DFT-r2SCAN gives monoclinic Au1 In1 Sr4 [C2/c] a density of states at the Fermi level with spin-orbit coupling of 0.84 per eV per atom. DFT-r2SCAN gives titanium dioxide(B) [C2/m] an energy separation between the two highest valence bands of 0.02 eV. r²SCAN+rVV10 gives rhombohedral Ba3 Mn1 Np1 S6 [R-3c] a net magnetic moment μ of 0.00 μ_B/atom. r²SCAN+U gives orthorhombic Bi1 Fe2 O8 Os1 [Cmmm] a shortest Os–O distance of 1.88 Å, a shortest Fe–O distance of 1.99 Å and a shortest Bi–O distance of 2.10 Å. DFT-r2SCAN predicts that monoclinic As4 Hf1 Sr2 Zr1 [P2/m] has a wavelength at the reflectance minimum of 440 nm and a reflectivity at the dip wavelength of 26 %. r²SCAN+rVV10 gives monoclinic C₁₄H₁₀CdO₆ [P2/c] an E_hull of 184 meV/atom, a cohesive energy Ec of 5.25 eV per atom and a density of 2.08 g/cc. DFT-HSE06 predicts that monoclinic Ag2 Na3 Rb1 Sb2 [Pm] has a computed bandgap of 0.99 eV. DFT-r2SCAN gives cubic Eu1 Pd3 [Pm-3m] a volume-normalised absorption cross-section of a small spherical particle in water over 400–700 nm of 12 μm²/μm³ and a volume-normalised absorption cross-section of a small spherical particle in water over 700–1350 nm of 6.4 μm²/μm³. DFT-r2SCAN predicts that hexagonal Cu1 Ga1 La1 [P-6m2] has an unscreened plasma energy of the conduction electrons of 3.06 eV, a lowest bulk plasmon energy of 12.66 eV, a plasmonic FOM (−Re ε/Im ε) at 633 nm of 0.33, a solar absorptance at zero transmittance of 44 %, a T_vis of a 10 nm film of 32 % and a bandwidth of hyperbolic dispersion of 0.00 eV. DFT-r2SCAN gives orthorhombic Ag5 Sn1 Zn2 [Immm] a formation energy per atom of 0.04 eV per atom. r²SCAN+U+rVV10 gives monoclinic Br3 Fe1 Rb1 [C2/c] a formation energy per atom of -1.33 eV per atom. DFT-r2SCAN predicts that tetragonal Cu4 Mg1 Zr3 [I4/mmm] has a Zr 4d PDOS at EF (states/eV/Zr atom) of 1.26 and a Cu 3d PDOS at EF (states/eV/Cu atom) of 0.15. r²SCAN+rVV10 gives rhombohedral K2 Np3 Pb1 S8 [R3m] a mean atoms-in-molecules (AIM) basin volume for K of 22.3 Å3, a mean atoms-in-molecules (AIM) basin volume for Pb of 33.8 Å3, a mean atoms-in-molecules (AIM) basin volume for Np of 19.4 Å3 and a mean atoms-in-molecules (AIM) basin volume for S of 34.8 Å3. DFT-r2SCAN gives tetragonal La2 Pd4 Sb3 Ti1 [P-4m2] a La 5d orbital occupancy per atom of 2.2, a DOS-weighted average of E − EF over occupied La 5d states of -2.32 eV, a La 4f orbital occupancy per atom of 0.2, a DOS-weighted average of E − EF over occupied La 4f states of -1.74 eV, a Ti 3d orbital occupancy per atom of 2.7 and a DOS-weighted average of E − EF over occupied Ti 3d states of -1.83 eV. r²SCAN+rVV10 gives rhombohedral Au1 La1 S1 Te1 [R-3m] a bulk modulus of 47 GPa. DFT-r2SCAN predicts that hexagonal Co1 In3 La3 Si2 [P-62m] has a principal EFG component Vzz at the La site of -4.07 ×10²¹ V/m², a La quadrupolar asymmetry parameter ηQ of 0.72, a magnitude of CQ(La) of 20.3 MHz, a highest pure quadrupole resonance frequency of lanthanum of 4.10 MHz, a principal EFG component Vzz at the Co site of 6.49 ×10²¹ V/m² and a Co quadrupolar asymmetry parameter ηQ of 0.00. DFT-r2SCAN gives orthorhombic Ag1 S4 Sn1 Te1 [Imma] an electronic density of states at the Fermi level N(EF) of 0.33 per eV per atom. r²SCAN shifted to the HSE06 gap predicts that trigonal Ba3 Ge6 N4 O9 [P3] has an energy at which direct absorption first reaches 1 per micrometre of 5.29 eV, a computed excess of the optical onset over the energy gap of 0.53 eV, an energy at which direct absorption first reaches 10 per micrometre of 5.84 eV, a direct optical absorption coefficient α at λ = 589 nm of 0.00 per μm and a photovoltaic efficiency limit of a 0.5 μm film from direct optical transitions of 0.0 %. r²SCAN+rVV10 gives Fr2Li3I5 [C2/m] an E_hull of 5 meV/atom, a density of 4.69 g/cc and a formation enthalpy with spin-orbit coupling of -1.499 eV per atom. r²SCAN+rVV10 gives tetragonal Br4 Cs1 Ge1 K1 [I4mm] a mean Bader effective charge QB of Cs of 0.85 e, a mean Bader effective charge QB of K of 0.88 e, a mean Bader effective charge QB of Ge of 0.99 e and a mean Bader effective charge QB of Br of -0.68 e. DFT-r2SCAN predicts that trigonal Co2 Cu1 Ni3 [P-3m1] has an electronic density of states at the Fermi level N(EF) of 0.85 per eV per atom. DFT-r2SCAN gives Y2CoNi3As4 [P-4m2] an electronic density of states at the Fermi level N(EF) of 0.24 per eV per atom. DFT-r2SCAN gives rhombohedral Ni3 Sn4 [R-3m] a mean atoms-in-molecules (AIM) basin volume for Ni of 14.5 Å3 and a mean atoms-in-molecules (AIM) basin volume for Sn of 21.0 Å3. r²SCAN+rVV10 predicts that triclinic C₁₆H₁₄N₂O₄S [P-1] has a mean Bader effective charge QB of C of 0.20 e, a mean Bader effective charge QB of H of 0.12 e, a mean Bader effective charge QB of O of -1.30 e, a mean Bader effective charge QB of N of -1.39 e and a mean Bader effective charge QB of S of 3.16 e. r²SCAN+rVV10 shifted to the HSE06 gap gives Cs3YPu2Se6 [C2/m] a n(0) of 2.21, a high-frequency dielectric constant of 4.86, an index of refraction n for 589 nm light of 2.33, an optical anisotropy Δn in the long-wavelength limit of 0.133, a double refraction for 589 nm light of 0.201 and an energy at which direct absorption first reaches 1 per micrometre of 2.57 eV. r²SCAN+rVV10 gives monoclinic C₂HCl₅ [P2₁/c] a formation energy per atom of -0.32 eV per atom. DFT-r2SCAN gives Y2Ni2Ga7Ge [I4mm] an interband contribution to ε2 at 3 eV of 18 and an interband contribution to ε2 at 5 eV of 7.7. r²SCAN+U gives triclinic BaPuO₄(OH)·H₂O [P-1] an O 2p orbital occupancy per atom of 4.7, an occupied O 2p band center relative to the valence band maximum of -2.28 eV, a H 1s orbital occupancy per atom of 0.3 and an occupied H 1s band center relative to the valence band maximum of -6.31 eV. r²SCAN+U gives tetragonal Fe2 O9 Rh1 Sr3 [P4/mmm] a shortest Fe–O distance of 1.93 Å, a shortest Rh–O distance of 1.94 Å and a shortest Sr–O distance of 2.68 Å. DFT-r2SCAN gives monoclinic Cu1 K1 Pd1 S5 [P2₁/m] a formation energy per atom of -0.54 eV per atom. DFT-r2SCAN predicts that Ca2AlGe2 [P4/mbm] has a worst-axis resistivity scaling figure of merit ρ0 × λ of 22.0 ×10⁻¹⁶ Ω m². DFT-r2SCAN gives hexagonal Bi4 Ca1 O13 Si3 [P6₃] a valence-band hole effective mass within the ab plane of 3.3 m_0 and a hole effective mass along the c axis of 1.4 m_0.